Within r2SCAN, MgIn6Bi intermetallic in C2/m is found to have a number of electrons in occupied 6p states per Bi atom of 3.3 and a Bi 6p-band center vs. EF (occupied states) of -2.49 eV. NaAgInF6 (sodium silver indium fluoride) in P4_2nm was studied in r2SCAN, where its number of electrons in occupied 4d states per Ag atom equals 9.3, its occupied Ag 4d band centre relative to the VBM equals -2.37 eV, its number of electrons in occupied 5s states per In atom equals 0.4, its occupied In 5s band centre relative to the VBM equals -5.50 eV, its number of electrons in occupied 5p states per In atom equals 0.5 and its occupied In 5p band centre relative to the VBM equals -3.82 eV. CmPdCuSi2 in I-4m2 was studied in r2SCAN, where its number of electrons in occupied 3d states per Cu atom equals 9.7, its Cu 3d-band center vs. EF (occupied states) equals -3.48 eV, its number of electrons in occupied 3p states per Si atom equals 3.0 and its Si 3p-band center vs. EF (occupied states) equals -3.48 eV. C14H18N4O3 in P-1 was studied in r²SCAN+rVV10, where its number of electrons in occupied 2p states per N atom equals 3.9 and its occupied N 2p band centre relative to the VBM equals -4.63 eV. BaCaMgAl intermetallic in F-43m was studied in r2SCAN, where its number of electrons in occupied 5p states per Ba atom equals 6.0, its Ba 5p-band center vs. EF (occupied states) equals -13.61 eV, its number of electrons in occupied 3p states per Al atom equals 3.4 and its Al 3p-band center vs. EF (occupied states) equals -0.95 eV. La2GeO4Se in Pbcm was studied in r2SCAN, where its number of electrons in occupied 5d states per La atom equals 1.2, its occupied La 5d band centre relative to the VBM equals -4.10 eV, its number of electrons in occupied 4f states per La atom equals 0.2, its occupied La 4f band centre relative to the VBM equals -3.25 eV, its number of electrons in occupied 4s states per Ge atom equals 0.5 and its occupied Ge 4s band centre relative to the VBM equals -8.82 eV. Lu7Pd2Te2 (lutetium palladium telluride) in Imm2 was studied in r2SCAN, where its number of electrons in occupied 5s states per Te atom equals 1.6, its Te 5s-band center vs. EF (occupied states) equals -12.64 eV, its number of electrons in occupied 5p states per Te atom equals 4.4 and its Te 5p-band center vs. EF (occupied states) equals -4.35 eV. Pb2In3PaSe6 (lead indium protactinium selenide) in C2/m was studied in r²SCAN+rVV10, where its number of electrons in occupied 6d states per Pa atom equals 2.8, its number of electrons in occupied 5f states per Pa atom equals 1.6, its occupied Pa 5f band centre relative to the VBM equals -1.41 eV, its number of electrons in occupied 4p states per Se atom equals 4.4 and its occupied Se 4p band centre relative to the VBM equals -2.61 eV. Within r2SCAN, LiGa(CO3)2 in R-3 is found to have a number of electrons in occupied 2p states per O atom of 4.8 and an occupied O 2p band centre relative to the VBM of -3.17 eV. Sc4C2SbS in P-6m2 was studied in r2SCAN, where its number of electrons in occupied 5p states per Sb atom equals 3.6, its Sb 5p-band center vs. EF (occupied states) equals -3.06 eV, its number of electrons in occupied 3p states per S atom equals 4.8 and its S 3p-band center vs. EF (occupied states) equals -4.24 eV. Tm2OS2 in P21/c was studied in r2SCAN, where its number of electrons in occupied 5d states per Tm atom equals 1.6, its occupied Tm 5d band centre relative to the VBM equals -3.43 eV, its number of electrons in occupied 2p states per O atom equals 4.9, its occupied O 2p band centre relative to the VBM equals -3.36 eV, its number of electrons in occupied 3p states per S atom equals 4.8 and its occupied S 3p band centre relative to the VBM equals -1.86 eV. Sc2Ir12P7 (scandium iridium phosphide) in P-6 was studied in r2SCAN, where its number of electrons in occupied 3d states per Sc atom equals 1.9, its Sc 3d-band center vs. EF (occupied states) equals -3.06 eV, its number of electrons in occupied 5d states per Ir atom equals 7.9, its Ir 5d-band center vs. EF (occupied states) equals -3.88 eV, its number of electrons in occupied 3p states per P atom equals 3.4 and its P 3p-band center vs. EF (occupied states) equals -6.49 eV. La6Ag5In intermetallic in Cmmm was studied in r2SCAN, where its number of electrons in occupied 5d states per La atom equals 2.2, its La 5d-band center vs. EF (occupied states) equals -1.76 eV, its number of electrons in occupied 4f states per La atom equals 0.1, its La 4f-band center vs. EF (occupied states) equals -1.40 eV, its number of electrons in occupied 4d states per Ag atom equals 9.7 and its Ag 4d-band center vs. EF (occupied states) equals -5.06 eV. Ca2Ni21B6 (calcium nickel boride) in Fm-3m was studied in r2SCAN, where its number of electrons in occupied 3d states per Ni atom equals 8.9, its Ni 3d-band center vs. EF (occupied states) equals -2.01 eV, its number of electrons in occupied 2p states per B atom equals 2.9 and its B 2p-band center vs. EF (occupied states) equals -4.68 eV. Within r²SCAN+rVV10, Zn3(AsO4)2·8H2O in C2/m is found to have a number of electrons in occupied 4p states per As atom of 1.2, an occupied As 4p band centre relative to the VBM of -4.63 eV, a number of electrons in occupied 2p states per O atom of 5.1 and an occupied O 2p band centre relative to the VBM of -3.35 eV. Within r²SCAN+rVV10, AcTeF in P-6m2 is found to have a number of electrons in occupied 6d states per Ac atom of 1.5, an occupied Ac 6d band centre relative to the VBM of -3.49 eV, a number of electrons in occupied 5f states per Ac atom of 0.4, an occupied Ac 5f band centre relative to the VBM of -3.34 eV, a number of electrons in occupied 5s states per Te atom of 1.6 and an occupied Te 5s band centre relative to the VBM of -9.90 eV. SrMg2Zn4 intermetallic in I4/mmm was studied in r2SCAN, where its number of electrons in occupied 3d states per Zn atom equals 10 and its Zn 3d-band center vs. EF (occupied states) equals -7.58 eV. NiAlSi (nickel aluminum silicide) in R-3m was studied in r2SCAN, where its number of electrons in occupied 3d states per Ni atom equals 8.9, its Ni 3d-band center vs. EF (occupied states) equals -2.88 eV, its number of electrons in occupied 3p states per Al atom equals 2.2, its Al 3p-band center vs. EF (occupied states) equals -4.18 eV, its number of electrons in occupied 3p states per Si atom equals 2.8 and its Si 3p-band center vs. EF (occupied states) equals -4.20 eV. Within r2SCAN, Sc5CuIn3 in P63/mcm is found to have a number of electrons in occupied 3d states per Sc atom of 1.8, a Sc 3d-band center vs. EF (occupied states) of -1.35 eV, a number of electrons in occupied 3d states per Cu atom of 9.7, a Cu 3d-band center vs. EF (occupied states) of -3.31 eV, a number of electrons in occupied 5s states per In atom of 1.3 and an In 5s-band center vs. EF (occupied states) of -5.58 eV. Within r2SCAN, Rb2VOF5 in I4mm is found to have a number of electrons in occupied 2p states per F atom of 5.6 and an occupied F 2p band centre relative to the VBM of -1.74 eV. cesium hexachlorotungstate(V) (CsWCl6) in R-3 was studied in r²SCAN+U+rVV10, where its number of electrons in occupied 5p states per Cs atom equals 6.0, its occupied Cs 5p band centre relative to the VBM equals -6.71 eV, its number of electrons in occupied 5d states per W atom equals 4.1, its number of electrons in occupied 3p states per Cl atom equals 5.4 and its occupied Cl 3p band centre relative to the VBM equals -2.43 eV. Within r2SCAN, K2Ru(NO)(NO2)2Cl3 in P2_1/m is found to have a number of electrons in occupied 3p states per Cl atom of 5.5, an occupied Cl 3p band centre relative to the VBM of -1.53 eV, a number of electrons in occupied 2p states per O atom of 4.3 and an occupied O 2p band centre relative to the VBM of -4.02 eV. La5Ni2Al intermetallic in I4/mcm was studied in r2SCAN, where its number of electrons in occupied 3p states per Al atom equals 2.1 and its Al 3p-band center vs. EF (occupied states) equals -1.21 eV. Within r2SCAN, Rb2HfF6 in P-3m1 is found to have a number of electrons in occupied 4p states per Rb atom of 6.0, an occupied Rb 4p band centre relative to the VBM of -6.25 eV, a number of electrons in occupied 5d states per Hf atom of 1.5, an occupied Hf 5d band centre relative to the VBM of -1.91 eV, a number of electrons in occupied 2p states per F atom of 5.6 and an occupied F 2p band centre relative to the VBM of -0.91 eV.